Calculated properties

mBJ run on AgCuSe (space group Cmcm, orthorhombic), +3.6% shear strain between [001] and [100] finished: calculated Eg = 0.3 eV
HSE06@PBE run on Si3GeO8 (space group Cmmm, orthorhombic) finished: calculated Eg = 5.6 eV